With r2SCAN-D4//ωB97X-D3(BJ), we obtain for the gas-phase dissociative electron attachment e⁻ + Si(NMe2)2(OH) → Si(NMe2)2 + OH⁻ (remark: not checked against measurements) a thermochemical threshold E<sub>th</sub>(0 K) of 1.99 eV.
Calculations on the gas-phase electron-impact dissociative ionization e + GeBr<sub>3</sub>I → GeBr<sub>2</sub>I⁺ + Br + 2e with ωB97M-V//ωB97X-D3(BJ) (remark: not checked against measurements) yield a thermochemical threshold E<sub>th</sub>(0 K) of 10.88 eV.
Calculations on the gas-phase dissociative electron attachment e⁻ + InMe2(NC4H8) → InMe2 + NC4H8⁻ (ligand: pyrrolidino) with r2SCAN-D4//ωB97X-D3(BJ) (remark: not checked against measurements) yield a thermochemical threshold E<sub>th</sub>(0 K) of 1.91 eV.
Calculations on dissociative electron attachment to gas-phase CH<sub>3</sub>OO forming CH<sub>3</sub>⁻ and O<sub>2</sub> (parent molecule: methylperoxyl radical) with PBE0-D3(BJ)//ωB97X-D3(BJ) (remark: not checked against measurements) yield a thermochemical threshold E<sub>th</sub>(0 K) of 1.32 eV.
Calculations on the gas-phase ion-pair formation e⁻ + La(iPr-fmd)2 → La(iPr-fmd)⁺ (rearranged) + iPr-fmd⁻ + e⁻ (iPr-fmd: N,N'-diisopropylformamidinato) with ωB97M-V//ωB97X-D3(BJ) (remark: not checked against measurements) yield a thermochemical threshold E<sub>th</sub>(0 K) of 7.30 eV.
With ωB97M-V//ωB97X-D3(BJ), we obtain for the gas-phase dissociative ionization e⁻ + SiCl3(OiPr) → SiCl3 + OiPr⁺ (rearranged) + 2 e⁻ (remark: not checked against measurements) a thermochemical threshold E<sub>th</sub>(0 K) of 10.71 eV.
Calculations on the gas-phase dissociative ionization e⁻ + RuCpH(CO) → RuH(CO) + Cp⁺ + 2 e⁻ with r2SCAN-D4//ωB97X-D3(BJ) (remark: not checked against measurements) yield a thermochemical threshold E<sub>th</sub>(0 K) of 11.84 eV.
Calculations on the gas-phase dissociative ionization e⁻ + Ga(CF3)2 → Ga(CF3) + CF3⁺ + 2 e⁻ with B2GP-PLYP-D3(BJ)//ωB97X-D3(BJ) (remark: not checked against measurements) yield a thermochemical threshold E<sub>th</sub>(0 K) of 10.16 eV.
With r2SCAN-D4//ωB97X-D3(BJ), we obtain for the gas-phase dissociative ionization e⁻ + ZrF4(NMe3) → ZrF4 + NMe3⁺ + 2 e⁻ (remark: not checked against measurements) a thermochemical threshold E<sub>th</sub>(0 K) of 8.58 eV.
Calculations on the gas-phase dissociative ionization e⁻ + WBr6 → WBr5 + Br⁺ + 2 e⁻ with r2SCAN-D4//ωB97X-D3(BJ) (remark: not checked against measurements; includes a large, rough spin-orbit shift) yield a thermochemical threshold E<sub>th</sub>(0 K) of 13.52 eV.
Calculations on the reaction SnH<sub>2</sub>(NH<sub>3</sub>)(g) + e⁻ → SnH(NH<sub>3</sub>)⁻(g, weakly bound fragment complex) + H(g) with PBE0-D3(BJ)//ωB97X-D3(BJ) (remark: not checked against measurements) yield a thermochemical threshold E<sub>th</sub>(0 K) of 1.90 eV.
With B2GP-PLYP-D3(BJ)//ωB97X-D3(BJ), we obtain for the gas-phase ion-pair formation e⁻ + CrO2Me2 → CrO2Me⁻ + CH3⁺ + e⁻ (remark: not checked against measurements) a thermochemical threshold E<sub>th</sub>(0 K) of 10.54 eV.
With CCSD(T)//ωB97X-D3(BJ), we obtain for the electron-induced heterolytic cleavage ZrCl<sub>2</sub>(NH<sub>2</sub>) → ZrCl(NH<sub>2</sub>)⁺ + Cl⁻ in the gas phase (remark: not checked against measurements) a thermochemical threshold E<sub>th</sub>(0 K) of 8.51 eV.
With PBE0-D3(BJ)//ωB97X-D3(BJ), we obtain for the gas-phase dissociative electron attachment e⁻ + SiH(NHMe) → Si(NHMe) + H⁻ (remark: not checked against measurements) a thermochemical threshold E<sub>th</sub>(0 K) of 2.47 eV.
With B2GP-PLYP-D3(BJ)//ωB97X-D3(BJ), we obtain for H⁻ formation from gaseous AlH<sub>2</sub>(CF<sub>3</sub>) by electron-induced ion-pair dissociation, leaving a rearranged AlH(CF<sub>3</sub>)⁺ fragment (remark: not checked against measurements) a thermochemical threshold E<sub>th</sub>(0 K) of 9.08 eV.
Calculations on the gas-phase dissociative ionization e⁻ + Si(OMe)3(OPh) → Si(OMe)2(OPh) + OCH3⁺ (rearranged) + 2 e⁻ with ωB97M-V//ωB97X-D3(BJ) (remark: not checked against measurements) yield a thermochemical threshold E<sub>th</sub>(0 K) of 12.54 eV.
With r2SCAN-D4//ωB97X-D3(BJ), we obtain for the gas-phase dissociative ionization e⁻ + SiCl(OMe) → SiCl⁺ + OCH3 + 2 e⁻ (remark: not checked against measurements) a thermochemical threshold E<sub>th</sub>(0 K) of 12.03 eV.
Calculations on the gas-phase dissociative ionization e⁻ + SnH2(OMe) → SnH(OMe)⁺ + H + 2 e⁻ with CCSD(T)//ωB97X-D3(BJ) (remark: not checked against measurements) yield a thermochemical threshold E<sub>th</sub>(0 K) of 10.09 eV.
With B2GP-PLYP-D3(BJ)//ωB97X-D3(BJ), we obtain for the gas-phase electron-impact dissociative ionization e + ZnBrI → ZnI⁺ + Br + 2e (remark: not checked against measurements) a thermochemical threshold E<sub>th</sub>(0 K) of 12.01 eV.
Calculations on the gas-phase dissociative electron attachment e⁻ + GaMe2(CF3) → GaMe(CF3)⁻ + CH3 with ωB97M-V//ωB97X-D3(BJ) (remark: not checked against measurements) yield a thermochemical threshold E<sub>th</sub>(0 K) of 1.37 eV.
Calculations on the Te(SiH<sub>3</sub>) + H⁺ + 2e⁻ channel in the electron ionization of gas-phase TeH(SiH<sub>3</sub>) with B2GP-PLYP-D3(BJ)//ωB97X-D3(BJ) (remark: not checked against measurements) yield a thermochemical threshold E<sub>th</sub>(0 K) of 16.20 eV.
Calculations on the CHF + Cl⁺ + 2e⁻ channel in the electron ionization of gas-phase CHFCl with B2GP-PLYP-D3(BJ)//ωB97X-D3(BJ) (remark: not checked against measurements) yield a thermochemical threshold E<sub>th</sub>(0 K) of 16.38 eV.
Calculations on the gas-phase dissociative ionization e⁻ + MgH(OiPr) → MgH + OiPr⁺ (rearranged) + 2 e⁻ with ωB97M-V//ωB97X-D3(BJ) (remark: not checked against measurements) yield a thermochemical threshold E<sub>th</sub>(0 K) of 9.79 eV.
Calculations on the gas-phase dissociative electron attachment e⁻ + SnH2(AsH3) → SnH2⁻ + AsH3 with r2SCAN-D4//ωB97X-D3(BJ) (remark: not checked against measurements) yield a thermochemical threshold E<sub>th</sub>(0 K) of -0.76 eV.